DFT results

optB86b-vdW run on Au3Ag2Sn (R32) finished: formation energy = -0.07 eV per atom
PET-OMAD-S (machine-learned potential) run on TaTi2Si6 (C222) finished: formation energy = -0.64 eV per atom
PBEsol run on Zn5S3TeSe (P1) finished: formation energy = -0.69 eV per atom
PET-OMat-S (machine-learned potential) run on LiRbSe (P4/nmm) finished: formation energy = -1.19 eV per atom
MS-B86bl run on TiZrCu2 (P4mm) finished: formation energy = -0.14 eV per atom
rev-vdW-DF2 run on Sn3ZrTe7Se (Pm) (remark: doubtful: it includes the strain energy of another functional's geometry) finished: formation energy = -0.30 eV per atom
MACE-MPA-0 (machine-learned potential) run on Ge6S5Se (P-3m1) finished: formation energy = -0.20 eV per atom
PET-MAD-S 1.6 (machine-learned potential) run on NaKF2 (R-3m) finished: formation energy = -2.93 eV per atom
PET-MAD-S 1.6 (machine-learned potential) run on LiAgCl2 (P-4m2) finished: formation energy = -1.35 eV per atom
LDA run on ZnCd4MgSe6 (P3m1) (remark: doubtful: it includes the strain energy of another functional's geometry) finished: formation energy = -0.65 eV per atom
LDA run on TlCdAsCl6 (P312) finished: formation energy = -1.01 eV per atom
SevenNet-l3i5 (machine-learned potential) run on CaPtAuIn (R3m) finished: formation energy = -0.67 eV per atom
r²SCAN run on Ta2O5 (Pbam) finished: formation energy = -2.97 eV per atom [experiment: Ta2O5 (phase not stated): formation enthalpy = -489 kcal/mol (298 K)]
PET-OMat-S (machine-learned potential) run on Ti3Ru3Ir2RhAl3 (Imm2) finished: formation energy = -0.96 eV per atom
LAK run on chalcopyrite GaCuSe2 (remark: doubtful: it includes the strain energy of another functional's geometry) finished: formation energy = -0.61 eV per atom [experiment: formation enthalpy = -316.6 kJ/mol]
r²SCAN run on Zn2LuSrSi2 (P-3m1) finished: formation energy = -0.56 eV per atom
TPSS run on Al3AsSb2 (P3m1) finished: formation energy = -0.21 eV per atom
PBEsol run on Ti2VMoN2 (Imm2) finished: formation energy = -1.07 eV per atom
r²SCAN run on NbZr2C (P-6m2) finished: formation energy = -0.44 eV per atom
WC run on BeBa2As2 (Cmc21) (remark: doubtful: it includes the strain energy of another functional's geometry) finished: formation energy = -0.84 eV per atom
LDA run on V4Si3GeS4 (I-42m) (remark: doubtful: it includes the strain energy of another functional's geometry) finished: formation energy = -0.62 eV per atom
r2SCAN+SOC run on CaMgPt2Al (I-4m2) (remark: doubtful: it includes the strain energy of another functional's geometry) finished: formation energy = -0.95 eV per atom
HSE06+D3(BJ) run on Bi3SbS4Br4 (P1) finished: formation energy = -0.71 eV per atom
PET-MAD-S 1.6 (machine-learned potential) run on AlIn4PSb4 (R3m) finished: formation energy = -0.21 eV per atom
r²SCAN run on Ag4SiGeSe2S4 (Cm) finished: formation energy = -0.35 eV per atom
r²SCAN run on Ag4C2SO5 (Pm) finished: formation energy = -0.71 eV per atom
r²SCAN run on Al4AsBi3 (Pmm2) finished: formation energy = -0.12 eV per atom
optB86b-vdW run on ThZnLi2Te4 (P2/m) (remark: doubtful: it includes the strain energy of another functional's geometry) finished: formation energy = -0.84 eV per atom
r2SCAN-L run on YLaMg (Cmcm) (remark: doubtful: it includes the strain energy of another functional's geometry) finished: formation energy = -0.07 eV per atom
PET-MAD-S 1.6+D3(BJ) (machine-learned potential) run on MgZn2F6 (P-31m) finished: formation energy = -3.01 eV per atom
r²SCAN run on AlCuY (P-62m) finished: formation energy = -0.50 eV per atom
PBEsol run on CdAgCuGeS2Te2 (P1) finished: formation energy = -0.24 eV per atom